Calculated properties

When GaN:Sn (P63mc, [Sn] = 2.7×10²¹ cm⁻³, 6.25% of N sites) (neutral dopants in a periodic supercell, undoped r2SCAN lattice parameters, without SOC) is calculated with TASK on r2SCAN geometries (remark: not checked against measurements), the VBM energy of the doped crystal relative to the pristine VBM, after alignment at the host cores is -0.134 eV, the spectral weight retained by the valence band edge is 63 %, the Sn share of the VB edge is 0.4 %, the minority-spin VBM minus majority-spin VBM is 0.008 eV, the doping-induced conduction band edge shift (aligned at the host cores) is -0.157 eV and the Bloch character retained by the conduction band edge is 73 %.

We ran HSE06 on a Si–Zr defect pair (Si$_\text{Al}$–Zr$_\text{Al}$) in wurtzite AlN (#186) (charge 0, spin 1, about C1 symmetry, nucleus: Al with 4 N at 1.84 to 1.91 Å, 3.19 Å from the atom with the most spin) (remark: the isotropic part lacks core polarization) and found that its smallest-magnitude principal component of A(²⁷Al) is 5.18 MHz, its principal ²⁷Al hyperfine coupling of second-largest magnitude is 6.09 MHz and its principal ²⁷Al hyperfine coupling of largest magnitude is 7.04 MHz.

When the band of the Si-O stretch of OH bonded to Si (one mode per cell) at the reacting site after the step O-H* + RuCp2 → O-Ru(C5H5)* + CpH on α-cristobalite SiO2(101) with 4.9 single silanols per nm² (1.6 nm² cell) is calculated with r2SCAN+rVV10 (remark: such values missed their lab check in r2SCAN+rVV10; the product may have lower forms), the band position (harmonic approximation) is 927 cm⁻¹ and the ν̃_harm with H replaced by ²H is 928 cm⁻¹.

We ran RPBE on rescaled PBEsol geometries on a self-supporting film (orientation (111), thickness 0.68 nm) of Pt (#225) (3 layers of atoms, upper face decorated with ordered hydrogen adatoms at an areal density of 7.5 nm⁻²) (remark: this method missed its lab check on elements' work functions) and found that its (Φ$_{top}$ + Φ$_{bottom}$)/2 is 5.55 eV.

When MoH2Cp2 adsorbed on Mo(110) precovered with 11.4 O per nm² (1.75 nm² surface supercell) is calculated with rev-vdW-DF2 (remark: this method missed its lab check on clean surfaces; an adsorbate's ring lies on the surface, and has nearly left its metal; an adsorbed state may be short-lived; it may split as it lands; the layer has a lower arrangement that the search missed), the ΔE$_{ads}$ relative to the clean surface (positive = weaker adsorption) is 2.29 eV.

We ran G0W0@ωB97X-D3(BJ)//ωB97X-D3(BJ) on gaseous AuS (name: gold monosulfide) (remark: not checked against measurements) and found that its E$_{B}$ of occupied level 1 (numbered from the HOMO, degenerate levels grouped) is 8.8 eV, its E$_{B}$ of occupied level 2 (numbered from the HOMO, degenerate levels grouped) is 9.2 eV, its E$_{B}$ of occupied level 3 (numbered from the HOMO, degenerate levels grouped) is 10.1 eV, its E$_{B}$ of occupied level 4 (numbered from the HOMO, degenerate levels grouped) is 10.2 eV, its E$_{B}$ of occupied level 5 (numbered from the HOMO, degenerate levels grouped) is 11.8 eV and its E$_{B}$ of occupied level 6 (numbered from the HOMO, degenerate levels grouped) is 12.3 eV.

When the etch step *AsH + HF(g) → F (on 1 Ga) + *AsH-H (HF splitting its H-F bond; once the site has reacted with 1 HF) on unpassivated In$_{0.5}$Ga$_{0.5}$As(110) surface (1.46 nm² supercell) is calculated with transition-state theory on r2SCAN+rVV10 (remark: not checked against measurements; a lower path may exist; the alloy is an ordered stand-in), the common logarithm of the rate in s⁻¹ per empty site for crossing the barrier from the gas at 1 Torr and 250 °C is 0.4, the common logarithm of the rate in s⁻¹ per empty site for crossing the barrier from the gas at 1 Torr and 600 °C is 2.0, the log base 10 of the per-second reaction rate constant of the adsorbed species at 25 °C is -10.4, the log base 10 of the per-second reaction rate constant of the adsorbed species at 250 °C is 0.5 and the log base 10 of the per-second reaction rate constant of the adsorbed species at 600 °C is 6.3.

When SiH$_{2}$I$_{2}$(ads) → SiH$_{2}$I(ads) + I(ads) on iPr-dad-precovered (0.6 nm⁻²) Co/Si-terminated CoSi(100) (1.56 nm² cell, iPr-dad: 1,4-diisopropyl-1,4-diazabutadiene) is calculated with harmonic transition-state theory on rev-vdW-DF2 (remark: this method missed its lab check on clean surfaces' barriers; an adsorbed state may be short-lived; it may split as it lands), the log10 of the forward rate coefficient in s⁻¹ at 200 °C is 11.9, the log10 of the forward rate coefficient in s⁻¹ at 300 °C is 12.1 and the log10 of the forward rate coefficient in s⁻¹ at 400 °C is 12.2.

We ran a mean-field microkinetic model on r2SCAN+rVV10//rev-vdW-DF2 (worse than guessing on published processes) on the Ir(CH$_{2}$CHCH$_{2}$)$_{3}$/O$_{3}$ thermal ALD process for Ir on Ir(111) (doses: 10 Pa for 2 s then 100 Pa for 10 s, with 5 s purges) (remark: this model missed its lab check; the precursor already loosens a ligand as it lands; the model has no sink for the precursor's carbon, so any that stays limits growth; saturation is unsure, as dense layers rebuild the surface; the window has gaps) and found that its minimum temperature of the ALD window, scanned from 50 to 400 °C is 175 °C.

When the 18 O atoms (those within 4 Å of the defect) at an O vacancy with one H 3.4 Å away (charge -1; as H on metal; the missing O was bonded to 3 In and 1 Zn; the metals nearest to the vacant site are In at 1.7 Å, Zn at 2.0 Å, Zn at 2.2 Å, Zn at 2.7 Å and Zn at 3.0 Å) in a-InZnO (In:Zn = 1:3) is calculated with r2SCAN (remark: not checked against measurements; a learned potential made the glass; it may ionize in a larger cell; metals trap two of the electrons, and in HSE06 such forms are almost never as stable as charge +1; without the cell's charged background, about 0.2 eV higher per unit of positive charge), the mean O 1s binding energy shift in the initial-state approximation, relative to the same atoms without the defect is 0.03 eV.

We ran PBE0-D3(BJ)/SMD//B3LYP-D4 on the aqueous reaction HF + GeH(GeH3)(SiH3)2 → GeF(GeH3)(SiH3)2 + H2 (undissociated molecules at 1 mol/L in pure water, no explicit solvent) (remark: checked against only a few measurements; the continuum hydrates HF too weakly) and found that its ΔG of reaction (25 °C) is -9.7 kJ mol⁻¹.

We ran r2SCAN on an O atom (bonded to 4 In; 2.75 Å from the defect) at interstitial H (charge -1; as a hydroxyl; nearest metals In at 2.3 Å, In at 2.6 Å, In at 2.7 Å, In at 2.9 Å and In at 3.0 Å) in amorphous In2O3 (remark: not checked against measurements; a learned potential made the glass; metals trap two of the electrons, and in HSE06 such forms are almost never as stable as charge +1; includes a lasting rearrangement of the glass; without the cell's charged background, about 0.2 eV higher per unit of positive charge; with the core hole its sign may differ) and found that its initial-state O 1s core-level shift (CLS) from the mean O binding energy in the defect-free film is 0.19 eV and its initial-state O 1s core-level shift (CLS) from the same atom's binding energy in the pristine structure is -0.24 eV.

When a C atom (in a molecule with no bond to the surface; bonded to 3 H and O; one of 3 alike) of intact adsorbed Si(nPr)(OMe)3 on (0001) surface of β-Si$_{3}$N$_{4}$ with NH$_{2}$ and NH coverages of 6.0 and 6.0 nm⁻² (surface concentration Γ = 0.67 nm⁻²) is calculated with r2SCAN+rVV10, the C-H bond distance is 1.09 Å, the C-O bond distance is 1.42 Å and the Δz above the uppermost heavy atom of the adsorbate-free surface is 2.7 Å.

When an O atom (bonded to 3 In and 1 Ga; 3.32 Å from the defect) at interstitial H (charge +1; as a hydroxyl; nearest metals In at 2.7 Å, In at 2.7 Å, In at 2.8 Å, Ga at 3.1 Å and In at 3.5 Å) in amorphous In-Ga oxide (In:Ga = 3:1) is calculated with HSE06 on r2SCAN geometries (remark: such values missed their lab check; a learned potential made the glass), the ¹⁷O quadrupole coupling constant (C_Q) is 2.91 MHz.

When the reaction Cu(dmap)2* → Cu(CH3N(CH3)CH2C(CH3)O)(dmap)* + H* on Al-terminated θ-CuAl2(001) (dmap: 1-dimethylamino-2-propoxide) is calculated with optB88-vdW//rev-vdW-DF2 (remark: the same calculation in rev-vdW-DF2 missed its lab check; a bond is so stretched that an adsorbate may be little more than its pieces; the barrier may be too low, as DFT didn't follow the whole path; the barrier may be far too high, as the path may not begin at the reactant's lowest pose), the reaction barrier measured from the adsorbed reactant is 1.43 eV.

We ran HSE06 on r2SCAN geometries on an O atom (bonded to 2 In and 1 Zn; 2.90 Å from the defect) at interstitial H (charge +1; as a hydroxyl; nearest metals Zn at 2.4 Å, In at 2.7 Å, In at 2.7 Å, In at 2.8 Å and Zn at 2.9 Å) in amorphous In-Ga-Zn oxide (In:Ga:Zn = 2:1:2) (remark: such values missed their lab check; a learned potential made the glass) and found that its ¹⁷O quadrupole coupling constant (C_Q) is 4.41 MHz.

When an N vacancy (charge 0; spin moment 1 μB; 1.2 Å into the amorphous Si3N4 from the interface; nearest its centre are Si at 1.6 Å, Si at 1.8 Å and Si at 2.2 Å) in a stack of Si3N4 on Si(111) is calculated with PBEsol on HSE06 geometries (remark: atoms' shifts narrowly missed their lab check; one small model of the interface), the initial-state N 1s core-level shift (CLS) in binding energy due to the defect for a single atom at 3.0 Å from its centre (lower in value of 2 inequivalent sites there) is 0.00 eV, the initial-state N 1s BE shift due to the defect for the atom with the higher of 2 distinct values 3.0 Å from its center is 0.14 eV, the initial-state contribution to the defect-induced Si 2p binding-energy shift of an atom 3.1 Å from the defect's center is 0.15 eV, the initial-state contribution to the defect-induced N 1s binding-energy shift of an atom 3.2 Å from the defect's center is -0.06 eV, the initial-state contribution to the defect-induced N 1s binding-energy shift of an atom 3.4 Å from the defect's center is -0.07 eV and the initial-state contribution to the defect-induced Si 2p binding-energy shift of an atom 3.4 Å from the defect's center is 0.16 eV.

When the transition state of the gas-phase oxidative addition Pt(CH2CHCH2)2 + CH3CH2I → Pt(CH2CHCH2)2(C2H5)I (singlet path) is calculated with ωB97X-D3(BJ), the imaginary-mode wavenumber (magnitude) is 251 cm⁻¹ and the Hirshfeld partial charge summed over the first reactant's atoms is -0.06 e.

When a Ru atom (bonded to 10 C, and to Al of the surface) of intact adsorbed RuCp2 on bare a-Al$_{2}$O$_{3}$ (surface concentration Γ = 0.90 nm⁻²) is calculated with HSE06 ΔSCF on r2SCAN+rVV10 geometries (remark: its lab check passed, but had no case like this; one small patch, and a learned potential made the glass; its calibration, in a metal, may not carry over; a bond of the surface opens; less sure for a transition metal in a compound), the binding energy E$_{b}$ of the ruthenium 3d5/2 level with respect to the vacuum level of the surface without adsorbates (calibrated to one measured line) is 288.03 eV.

When intact adsorbed O2 on pristine Si$_{0.5}$Ge$_{0.5}$(100) with buckled dimers in a p(2×2) arrangement (surface concentration Γ = 0.82 nm⁻²) is calculated with r2SCAN on r2SCAN+rVV10 geometries (remark: one random arrangement of the alloy; at best metastable, as a reacted form is lower), the adsorption-induced vacuum level shift ΔE$_{vac}$ (relative to the surface without adsorbate) is 0.44 eV.

We ran DD-RSH-CAM on Pd on the Hf site (Pd$_\text{Hf}$) in HfZrO$_{4}$ (#4) (ordered alloy) and found that its lower limit of the stable charge states is -4 e.

We ran r2SCAN-D4/SMD//B3LYP-D4 on the aqueous oxidation of the Ge-Ge bond of Ge(OGeH3)3-GeH3 (a cluster model of germanium under its native oxide) by HO2⁻ (3 further explicit waters, etchant at 1 mol/L, multistep oxidation) (remark: this method missed its lab check) and found that its Gibbs free energy of association of the separated reactants into the reactant complex at 25 °C is 11.1 kJ mol⁻¹, its Gibbs energy of activation Δ‡G for TS1 measured from the isolated reactants (formation of the Ge-O bond, 25 °C) is 20.4 kJ mol⁻¹, its free energy ΔG of the reaction intermediate referenced to infinitely separated reactants (adduct, 25 °C) is -0.1 kJ mol⁻¹, its Gibbs free energy of TS2 (Ge–O bond formation, Ge–Ge and O–O bond cleavage) relative to the separated reactants at 25 °C is 23.0 kJ mol⁻¹ and its G(product complex) − G(separated reactants) at 25 °C is -358.1 kJ mol⁻¹.

We ran HSE06-D3(BJ)//r2SCAN+rVV10 on the etch step H2O2(g) → H2O (near the surface, with no covalent bond to it) + O (on the site's own Si and its neighbour Si), with the surface's Si-Si parted (the first reaction of H2O2 near the Si-Si back bond of (*Si)(*SiH)2SiF) on Si(110) surface with each topmost Si atom bonded to one H atom (1.25 nm² supercell) (remark: r2SCAN+rVV10 missed its lab check on barriers; a structure isn't fully relaxed; another bond may react more easily) and found that its forward barrier from the adsorbed state is 1.03 eV, its ΔE$_{TS}$ vs. isolated reactants is 0.80 eV, its reverse barrier height is 5.76 eV and its overall barrier height (largest energy of any state relative to any preceding state) is 1.03 eV.

We ran LAK on r2SCAN geometries on an O atom (bonded to 1 Ga and 2 Zn at 1.77 to 1.88 Å) in amorphous 2:3:1 indium-gallium-zinc oxide (defect-free, melt-quenched sample 7) (remark: such values missed their lab check; a learned potential made the glass) and found that its ¹⁷O quadrupole coupling constant (C_Q) is 3.83 MHz.

We ran ωB97M-V/C-PCM//B3LYP-D4 on the attack of HF(aq) that breaks the Si–N bond of Si(NH$_{2}$)$_{2}$(OH)-NHSiH$_{3}$ (a cluster representing silicon nitride) (1 M etchant, 2 more waters treated explicitly, associative channel) (remark: this method missed its lab check) and found that its ΔG(INT4) vs. separated reactants (adduct, 25 °C) is -55.5 kJ mol⁻¹, its G(fifth intermediate, adduct) − G(separated reactants) at 25 °C is 3.7 kJ mol⁻¹, its ΔG$_{rel}$(TS6) vs. separated reactants, H transfer, 25 °C is 0.0 kJ mol⁻¹, its Gibbs free energy change ΔG from the free reactants to the 6th intermediate (adduct) at 25 °C is -17.3 kJ mol⁻¹, its Gibbs free energy of TS7 relative to separated reactants (Si–N cleavage, 25 °C) is -9.6 kJ mol⁻¹ and its G(product complex) − G(separated reactants) at 25 °C is -68.0 kJ mol⁻¹.

When a single Re atom adsorbed on monolayer 1T-PtSe$_{2}$ (no chemical reaction with the support) is calculated with rev-vdW-DF2 (remark: the same calculation in r2SCAN+rVV10 missed its lab check; rests on an intact structure that is metastable against reacting with the surface), the E$_{bind}$ vs. free atom (> 0 if bound) is 2.50 eV.

When Cr on Si's site in Si2N2O (Cmc21) (net spin 3 μB at charge -3 and 4 μB at charge -4) is calculated with DD-r2SCAN (remark: one charge is never the lowest (negative U); the same atoms are lower as another defect; the spin is unsure; an unsure charge correction), the (3-/4-) thermodynamic transition level above the valence band edge is 6.95 eV and the (3-/4-) thermodynamic transition level below the conduction band edge is 1.10 eV.

When a Zn atom (with a share of the trapped electrons; neighbours O at 1.94, 2.07 and 2.16 Å; nearest metal Zn at 2.45 Å; 4.13 Å from the defect) at interstitial H (charge -1; as a hydroxyl; nearest metals Zn at 2.5 Å, Zn at 2.6 Å, Zn at 2.7 Å, Zn at 2.8 Å and Zn at 2.9 Å) in a-GaZnO (Ga:Zn = 1:5) is calculated with LAK ΔSCF on r2SCAN geometries (remark: not checked against measurements; a learned potential made the glass; metals trap two of the electrons, and in HSE06 such forms are almost never as stable as charge +1; includes a lasting rearrangement of the glass; without the cell's charged background, about 0.2 eV higher per unit of positive charge), the Zn 2p core-level shift (CLS) from the mean Zn binding energy in the pristine film is 0.12 eV.

We ran r2SCAN-D4/SMD//B3LYP-D4 on the hydrolysis of the Si–O bond of Si(OH)$_{2}$F-OH in aqueous solution (3 additional explicit water molecules, pure water, associative mechanism) (remark: this method missed its lab check) and found that its G$_{rel}$ of the 4th TS (Si–O bond-breaking step, 25 °C, separated reactants as reference) is 32.5 kJ mol⁻¹ and its G(product complex) − G(separated reactants) at 25 °C is -0.2 kJ mol⁻¹.

When Ca on the Nb site (Ca$_\text{Nb}$) in NbAl$_{3}$ (#139) (element-rich limits at μ$_{i}$ = μ$_{i}$(pure element) or where a vacancy formation energy reaches zero, other compounds neglected) is calculated with PBEsol on r2SCAN geometries (remark: not checked against measurements), the Ca impurity formation energy in the Nb-rich limit, referenced to bulk Ca is 2.31 eV and the Ca impurity formation energy in the Al-rich limit, referenced to bulk Ca is 0.61 eV.

We ran r2SCAN on one impact of a neutral 35 eV Ar atom on WSe$_{2}$ (monolayer) (perpendicular incidence, impact site 0.1 Å from the centre of the largest hollow among the top atoms, path missing one top Se by 1.81 Å and another top Se by 1.94 Å, slab temperature 0 K, at the time of peak projectile force) (remark: not checked against measurements; one trajectory, not a mean) and found that its potential energy with respect to the substrate at rest and the projectile at infinite separation is 12.72 eV.

We ran RPBE on r2SCAN geometries on V on Ta's site in amorphous Ta50C25N25 (mean over sites) (remark: not checked against measurements; a learned potential made the glass) and found that its substitutional formation energy referenced to bulk V and bulk Ta is 0.11 eV.